Calculated properties

Hf3Sn (I4/mmm, #139) / DFT-r2SCAN / bulk modulus 118 GPa
Pd4GeAs3 (Pm, #6) / DFT-r2SCAN / enthalpy of formation -0.32 eV atom⁻¹
TiGe2 (Cmcm), (041) surface / DFT-r2SCAN / WF 4.69 eV
GeV4Te8 (F-43m, #216), (2 1 0) facet / DFT-r2SCAN (remark: perhaps lowered by a distortion) / surface energy 0.34 J/m²
PrVO4 (I41/amd) / DFT-HSE06 (remark: without spin-orbit coupling) / Nv*K* (electrons, HSE06) 1 / effective mass m* of electrons along the axis of smallest mass from the HSE06 hybrid functional 0.89 mₑ / me* (HSE06, heaviest direction) 1.17 mₑ / smallest HSE06 direct gap between the first and second conduction bands near the band edge 0.84 eV / assured electron complexity factor (HSE06) 1 / assured electron DOS mass mde calculated with the HSE06 hybrid functional 1.04 mₑ
zinc blende BSb / a search for surface states (r2SCAN) (remark: a learned potential puts a cut that couldn't be used 0.27 J/m² lower) / calculated intrusion of empty surface bands into the bulk gap 0.66 eV / calculated band gap narrowing due to occupied surface states 0.00 eV / calculated portion of the bandgap spanned by surface states 0.66 eV
AgZnInTe3 (Cm) / r2SCAN+rVV10 / percentage area of the main crystallographic form in the equilibrium habit 36 %
LiSmSe2 (I41/amd) / r2SCAN+rVV10 (remark: 4f levels left out) / calculated band gap 1.84 eV
Ba5Nb4O15 (P-3m1, #164), gap: HSE06, wavelength: 589, thickness: 500 / DFT-r2SCAN / calculated Kane energy EP of the lowest direct interband transition 0.02 eV
Tl2CdTe2 (Ibam) / DFT-r2SCAN / net magnetic moment μ 0.00 μ_B/atom
Ag2CdSnSe3S (Cm, #8) / DFT-r2SCAN / formation energy E_f of the most favorable swap defect between two different elements 0.16 eV
ZnAlAsS (R3m, #160) / DFT-HSE06 / calculated band gap 2.22 eV